DFT results

Formula  Case  Theory  Remark  Result
on-surface decomposition of Al(N(CH3)2)3Br* to Al(N(CH3)2)2Br* and N(CH3)2* on the Al-terminated D023 ZrAl3(110) slab  -  harmonic transition-state theory on rev-vdW-DF2  this method missed its lab check on barriers  log10 of the forward rate constant in s⁻¹ (200 °C) 9.6; log10 of the forward rate constant in s⁻¹ (300 °C) 10.2; log10 of the forward rate constant in s⁻¹ (400 °C) 10.5; log10 of the backward rate constant in s⁻¹ (300 °C, per site at unit coverages) -1.7
the reaction SiCl2OC(CH3)(CHC(CH3)(O))* → SiClOC(CH3)(CHC(CH3)(O))* + Cl* on Sc/Si-terminated ScSi(010) (axes c < a < b)  -  harmonic transition-state theory on optB88-vdW//rev-vdW-DF2  the same calculation in rev-vdW-DF2 missed its lab check on barriers  log10 of the forward rate constant in s⁻¹ (200 °C) 12.0; log10 of the forward rate constant in s⁻¹ (300 °C) 12.2; log10 of the forward rate constant in s⁻¹ (400 °C) 12.3; log10 of the backward rate constant in s⁻¹ (300 °C, per site at unit coverages) 2.0
reaction H2* + Br* → HBr* + H* on Hf/N-terminated HfN(100)  -  harmonic transition-state theory on RPBE//rev-vdW-DF2  a lower path, on which other bonds change too, may exist; freeing the products takes more than this barrier; the path's real top is probably higher; probably too high; only an estimate, as no saddle converged; a reactant or product has no intact minimum  log10 of the forward rate constant in s⁻¹ (200 °C, per site at unit coverages) -7.6; log10 of the forward rate constant in s⁻¹ (300 °C, per site at unit coverages) -4.1; log10 of the forward rate constant in s⁻¹ (400 °C, per site at unit coverages) -1.6
the reaction cyclo[C(CHCH3)CHCHCHCH]* → cyclo[C(CHCH2)CHCHCHCH]* + H* on Ni/Si-terminated NiSi(010) (axes b < a < c)  -  harmonic transition-state theory on RPBE//rev-vdW-DF2  -  log10 of the forward rate constant in s⁻¹ (200 °C) -2.9; log10 of the forward rate constant in s⁻¹ (300 °C) -0.2; log10 of the forward rate constant in s⁻¹ (400 °C) 1.7; log10 of the backward rate constant in s⁻¹ (300 °C, per site at unit coverages) 0.4; log10 of the reaction probability per collision from the gas (300 °C) -7.2
reaction Mo((CH3)3CN)2(N(CH3)2)2* → Mo(CH3C(CH2)(CH3)N)((CH3)3CN)(N(CH3)2)2* + H* on Mo(321) precovered with 7.8 H per nm²  1.67 nm² cell  harmonic transition-state theory on RPBE//rev-vdW-DF2  may be too fast, as any rise to the separated fragments isn't counted; the reactant is unbound in this method, so this means little  log10 of the forward rate constant in s⁻¹ (200 °C) 7.0; log10 of the forward rate constant in s⁻¹ (300 °C) 8.0; log10 of the forward rate constant in s⁻¹ (400 °C) 8.7
decomposition CH2NH2* → CH2* + NH2* on θ-CuAl2(101) with Al/Cu termination  -  harmonic transition-state theory on RPBE//rev-vdW-DF2  -  log10 of the forward rate constant in s⁻¹ (200 °C) 1.7; log10 of the forward rate constant in s⁻¹ (300 °C) 3.9; log10 of the forward rate constant in s⁻¹ (400 °C) 5.5; log10 of the backward rate constant in s⁻¹ (300 °C, per site at unit coverages) -1.0
reaction Pt(CH3)3(Cp)* → Pt(cyclo[CCHCHCHCH])(CH3)3* + H* on Si-terminated PtSi(011) (axes b < a < c) precovered with 2.5 H per nm²  1.58 nm² cell  harmonic transition-state theory on RPBE//rev-vdW-DF2  may be too fast, as any rise to the separated fragments isn't counted; the reactant is unbound in this method, so this means little  log10 of the forward rate constant in s⁻¹ (200 °C) 4.3; log10 of the forward rate constant in s⁻¹ (300 °C) 5.7; log10 of the forward rate constant in s⁻¹ (400 °C) 6.7
decomposition of AlH3(N(CH3)3)* into AlH2(N(CH3)3)* and H* on Ru(0001) with a preadsorbed F layer of 11.8 nm⁻²  1.02 nm² cell  harmonic transition-state theory on r2SCAN+rVV10//rev-vdW-DF2  the same calculation in rev-vdW-DF2 missed its lab check on clean surfaces' barriers; an adsorbed state may be short-lived; it may split as it lands; the saddle has no imaginary mode on a rigid slab; the saddle is mainly another motion than the bond's breaking; may be too fast, as any rise to the separated fragments isn't counted  log10 of the forward rate constant in s⁻¹ (200 °C) 12.1; log10 of the forward rate constant in s⁻¹ (300 °C) 12.2; log10 of the forward rate constant in s⁻¹ (400 °C) 12.2
dissociation of Si3H8* into SiH3SiH2* and SiH3* on the Si-terminated Mo3Si(110) slab precovered by CO at 3.0 per nm²  1.35 nm² cell  harmonic transition-state theory on r2SCAN+rVV10//rev-vdW-DF2  the same calculation in rev-vdW-DF2 missed its lab check on clean surfaces' barriers; it may split as it lands  log10 of the forward rate constant in s⁻¹ (200 °C) 7.9; log10 of the forward rate constant in s⁻¹ (300 °C) 8.8; log10 of the forward rate constant in s⁻¹ (400 °C) 9.4
dissociation of adsorbed CH2CCHC(CH2)O into CH2C(O)CHCCH* and H* on Al-terminated NiAl(100)  -  harmonic transition-state theory on RPBE//rev-vdW-DF2  -  log10 of the forward rate constant in s⁻¹ (200 °C) 6.5; log10 of the forward rate constant in s⁻¹ (300 °C) 7.6; log10 of the forward rate constant in s⁻¹ (400 °C) 8.4; log10 of the backward rate constant in s⁻¹ (300 °C, per site at unit coverages) 4.4
the reaction Ni(tmeda)Cl2* + Al(CH3)2Cl* → Ni(tmeda)Cl* + Al(CH3)2Cl2* on Al-terminated Ni2Al3(10-11)  tmeda: tetramethylethylenediamine  harmonic transition-state theory on RPBE//rev-vdW-DF2  only an estimate, as no saddle converged; further bonds break past the saddle  log10 of the forward rate constant in s⁻¹ (200 °C, per site at unit coverages) 5.9; log10 of the forward rate constant in s⁻¹ (300 °C, per site at unit coverages) 7.0; log10 of the forward rate constant in s⁻¹ (400 °C, per site at unit coverages) 7.9; log10 of the backward rate constant in s⁻¹ (300 °C, per site at unit coverages) 1.1
elementary step CH3OH* → CH3O* + H* on F-covered Rh(111) with 11.9 preadsorbed F atoms per nm²  1.01 nm² cell  harmonic transition-state theory on r2SCAN+rVV10//rev-vdW-DF2  the same calculation in rev-vdW-DF2 missed its lab check on clean surfaces' barriers; the slab's lower magnetic state isn't used  log10 of the forward rate constant in s⁻¹ (200 °C) -8.1; log10 of the forward rate constant in s⁻¹ (300 °C) -4.3; log10 of the forward rate constant in s⁻¹ (400 °C) -1.6; log10 of the backward rate constant in s⁻¹ (300 °C, per site at unit coverages) 7.8; log10 of the reaction probability per collision from the gas (300 °C, if the layer doesn't block it) -7.7
the reaction SiH2I2* → SiH2I* + I* on Si-terminated CoSi2(111) precovered with 5.4 Co per nm²  1.12 nm² cell  harmonic transition-state theory on RPBE//rev-vdW-DF2  an adsorbed state may be short-lived; it may split as it lands; the saddle has no imaginary mode on a rigid slab; the barrier may be too low, as DFT didn't follow the whole path; an earlier saddle may be higher  log10 of the forward rate constant in s⁻¹ (200 °C) 10.6; log10 of the forward rate constant in s⁻¹ (300 °C) 10.9; log10 of the forward rate constant in s⁻¹ (400 °C) 11.2
fragmentation of surface-bound Al(C2H5)3 into surface-bound Al(C2H5)2 and C2H5 on aluminum-terminated Al3Ta(110) with 17.2 predeposited aluminum atoms per square nanometer  1.4 nm² cell  harmonic transition-state theory on rev-vdW-DF2  this method missed its lab check on clean surfaces' barriers; the surface itself rearranges; may be too fast, as any rise to the separated fragments isn't counted  log10 of the forward rate constant in s⁻¹ (200 °C) 10.0; log10 of the forward rate constant in s⁻¹ (300 °C) 10.4; log10 of the forward rate constant in s⁻¹ (400 °C) 10.7; log10 of the reaction probability per collision from the gas (300 °C) -0.1
surface step Si3H8* + F* → SiH3SiH2SiH2* + HF* on Si-terminated tetragonal MoSi2(112) with 14.5 F per nm² already adsorbed  1.24 nm² cell  harmonic transition-state theory on rev-vdW-DF2  this method missed its lab check on clean surfaces' barriers; the surface itself rearranges; the layer rearranges into a lower form than its reference; the layer has a lower arrangement that the search missed; the barrier may be far too high, as the path may not begin at the reactant's lowest pose; the layer rearranges into a higher form than its reference, and a lower one may exist; may include a further rebuilding of the surface  log10 of the forward rate constant in s⁻¹ (200 °C, per site at unit coverages) -22.2; log10 of the forward rate constant in s⁻¹ (300 °C, per site at unit coverages) -16.2; log10 of the forward rate constant in s⁻¹ (400 °C, per site at unit coverages) -12.0
reaction Ti(N(CH3)2)2Cl2* → Ti(N(CH3)2)Cl2* + N(CH3)2* on Al-terminated γ-TiAl(110) precovered with 5.8 C2H5 per nm²  1.37 nm² cell  harmonic transition-state theory on rev-vdW-DF2  this method missed its lab check on clean surfaces' barriers; the surface itself rearranges; the layer rearranges into a higher form than its reference, and a lower one may exist; may include a further rebuilding of the surface; only an estimate, as no saddle converged; may be too fast, as any rise to the separated fragments isn't counted  log10 of the forward rate constant in s⁻¹ (200 °C) -23.4; log10 of the forward rate constant in s⁻¹ (300 °C) -17.5; log10 of the forward rate constant in s⁻¹ (400 °C) -13.2; log10 of the reaction probability per collision from the gas (300 °C, if the layer doesn't block it) -30.5
*CH3CHCHC → *CH2CHCHC + *H on the Al/Ru-terminated RuAl(110) facet  -  harmonic transition-state theory on RPBE//rev-vdW-DF2  -  log10 of the forward rate constant in s⁻¹ (200 °C) 5.6; log10 of the forward rate constant in s⁻¹ (300 °C) 6.7; log10 of the forward rate constant in s⁻¹ (400 °C) 7.5; log10 of the backward rate constant in s⁻¹ (300 °C, per site at unit coverages) 7.0
the reaction CoH(PF3)4* → Co(PF3)4* + H* on Co/Si-terminated CoSi(100) precovered with 6.4 Cl per nm²  1.56 nm² cell  harmonic transition-state theory on optB88-vdW//rev-vdW-DF2  the same calculation in rev-vdW-DF2 missed its lab check on clean surfaces' barriers; may be too fast, as any rise to the separated fragments isn't counted  log10 of the forward rate constant in s⁻¹ (200 °C) 0.6; log10 of the forward rate constant in s⁻¹ (300 °C) 2.5; log10 of the forward rate constant in s⁻¹ (400 °C) 3.8; log10 of the reaction probability per collision from the gas (300 °C, if the layer doesn't block it) -9.3
reaction MoH2Cp2* + H* → MoHCp2* + H2* on Si-terminated Mo5Si3(110)  -  harmonic transition-state theory on rev-vdW-DF2  this method missed its lab check on barriers; a lower path, on which other bonds change too, may exist  log10 of the forward rate constant in s⁻¹ (200 °C, per site at unit coverages) -4.4; log10 of the forward rate constant in s⁻¹ (300 °C, per site at unit coverages) -1.3; log10 of the forward rate constant in s⁻¹ (400 °C, per site at unit coverages) 0.9; log10 of the backward rate constant in s⁻¹ (300 °C, per site at unit coverages) -3.3
Rh(PF3)2* → Rh(PF3)* + PF3* reaction on Si-precovered (12.6 Si/nm²), Si-terminated RhSi(011) of MnP type with axes b < a < c  1.58 nm² cell  harmonic transition-state theory on r2SCAN+rVV10//rev-vdW-DF2  the same calculation in rev-vdW-DF2 missed its lab check on clean surfaces' barriers; the barrier may be too high, as the path starts above the reactants' lowest state; the search may have missed a lower arrangement of the layer  log10 of the forward rate constant in s⁻¹ (200 °C) 6.9; log10 of the forward rate constant in s⁻¹ (300 °C) 7.9; log10 of the forward rate constant in s⁻¹ (400 °C) 8.7; log10 of the backward rate constant in s⁻¹ (300 °C, per site at unit coverages) 6.4
reaction Ni(CH2CHCH2)(Cp)* → Ni(cyclo[CCHCHCHCH])(CH2CHCH2)* + H* on Si-terminated NiSi2(111) precovered with 5.2 CH3 per nm²  1.15 nm² cell  harmonic transition-state theory on optB88-vdW//rev-vdW-DF2  the same calculation in rev-vdW-DF2 missed its lab check on clean surfaces' barriers; only an estimate, as no saddle converged; may be too fast, as any rise to the separated fragments isn't counted  log10 of the forward rate constant in s⁻¹ (200 °C) 5.5; log10 of the forward rate constant in s⁻¹ (300 °C) 6.9; log10 of the forward rate constant in s⁻¹ (400 °C) 7.9; log10 of the reaction probability per collision from the gas (300 °C, if the layer doesn't block it) -4.9
SiHCl3* → SiCl3* + H* on Si-terminated TaSi2(10-12) with 7.9 Si/nm² preadsorbed  1.53 nm² cell  harmonic transition-state theory on RPBE//rev-vdW-DF2  the reactant is unbound in this method, so this means little  log10 of the forward rate constant in s⁻¹ (200 °C) 1.4; log10 of the forward rate constant in s⁻¹ (300 °C) 3.2; log10 of the forward rate constant in s⁻¹ (400 °C) 4.5
elementary step WOF4* → WOF3* + F* on tetragonal WSi2(112) (Si termination) with CH3 pre-adsorbed at 4.8 per nm²  1.24 nm² cell  harmonic transition-state theory on optB88-vdW//rev-vdW-DF2  the same calculation in rev-vdW-DF2 missed its lab check on clean surfaces' barriers; the layer rearranges into a higher form than its reference, and a lower one may exist; may be too fast, as any rise to the separated fragments isn't counted  log10 of the forward rate constant in s⁻¹ (200 °C) -0.3; log10 of the forward rate constant in s⁻¹ (300 °C) 1.8; log10 of the forward rate constant in s⁻¹ (400 °C) 3.3; log10 of the reaction probability per collision from the gas (300 °C, if the layer doesn't block it) -10.0
the reaction Ir(C2H4)2(acac)* + O* → Ir(C2H4)2* + CH3C(O)2CHC(CH3)O* on Ir(111) precovered with 7.4 O per nm²  1.61 nm² cell, acac: acetylacetonate  harmonic transition-state theory on RPBE//rev-vdW-DF2  only an estimate, as no saddle converged; may be too fast, as any rise to the separated fragments isn't counted  log10 of the forward rate constant in s⁻¹ (200 °C, per site at unit coverages) -6.6; log10 of the forward rate constant in s⁻¹ (300 °C, per site at unit coverages) -2.8; log10 of the forward rate constant in s⁻¹ (400 °C, per site at unit coverages) -0.1